Simulation summary

With DFT (LDA), we obtain for titanium(IV) nitride in C2/m, monoclinic a lowest zone-center optical phonon frequency (negative if imaginary) of 155.9 1/cm. Calculations on PdNiGe in P4/nmm with DFT (PBEsol) yield a lowest zone-center optical phonon frequency (negative if imaginary) of 100.5 1/cm. Calculations on CsI in P63/mmc with DFT (PBEsol) yield a lowest zone-center optical phonon frequency (negative if imaginary) of 18.81 1/cm. With MACE-MPA-0 (machine-learned potential), we obtain for BaZnTe2O7 in Ama2, orthorhombic (-1% equibiaxial strain in (001)) a lowest zone-center optical phonon frequency (negative if imaginary) of 49.83 1/cm. With DFT (r2SCAN), we obtain for Si2C3 in I-4m2, tetragonal (at 5 GPa) a lowest zone-center optical phonon frequency (negative if imaginary) of 234.4 1/cm, an isotropic average of the lattice thermal conductivity tensor at room temperature of 93.71 W/m-K, a κ_lat ⊥ c at room temperature of 101.6 W/m-K and an average lattice thermal conductivity of the isotopically pure crystal at room temperature of 100.7 W/m-K. With DFT (PBEsol), we obtain for Sn4Si3C in P3m1, trigonal (+1.5% equibiaxial strain in (0001)) a lowest zone-center optical phonon frequency (negative if imaginary) of 42.40 1/cm. Calculations on YPdP in P63/mmc (+3% biaxial strain in the (0001) plane, other dimensions held) with PET-OMat-S (machine-learned potential) yield a lowest zone-center optical phonon frequency (negative if imaginary) of 46.44 1/cm. With hybrid DFT (HSE06), we obtain for LaGa2Al4 in Cmmm, orthorhombic a lowest zone-center optical phonon frequency (negative if imaginary) of 79.81 1/cm. Calculations on La3YO6 in P3m1, trigonal with DFT (r2SCAN) yield a lowest zone-center optical phonon frequency (negative if imaginary) of 65.19 1/cm. With DFT (r2SCAN), we obtain for InGeI2Br in Cm a lowest zone-center optical phonon frequency (negative if imaginary) of -65.37 1/cm, an ε_∞ (isotropic average) of 6.898 and an orientationally averaged refractive index in the long-wavelength limit of 2.626. With DFT (r2SCAN), we obtain for Au3Ag2 in C2/m (-1.2% biaxial strain in the (001) plane) a lowest zone-center optical phonon frequency (negative if imaginary) of 55.07 1/cm. Calculations on Ta3Tl in P4/mmm with vdW-DF3-opt1 yield a lowest zone-center optical phonon frequency (negative if imaginary) of 104.4 1/cm. Calculations on Cd2YPO6 in R-3, rhombohedral with DFT (PBEsol) yield a lowest zone-center optical phonon frequency (negative if imaginary) of 63.45 1/cm, an ε_∞ (isotropic average) of 4.770, an orientationally averaged refractive index in the long-wavelength limit of 2.184 and a double refraction (n_e − n_o) of -0.062. With PET-OMAD-S (machine-learned potential), we obtain for ordered SnZnSe1.5Te0.5 in Cm, monoclinic a lowest zone-center optical phonon frequency (negative if imaginary) of 34.66 1/cm. With hybrid DFT (HSE06), we obtain for ZrInSi2 in P4/mmm, tetragonal a lowest zone-center optical phonon frequency (negative if imaginary) of 77.38 1/cm. With DFT (PBEsol), we obtain for Rh5Cu in P4/mmm (at 8 GPa) a lowest zone-center optical phonon frequency (negative if imaginary) of 100.3 1/cm.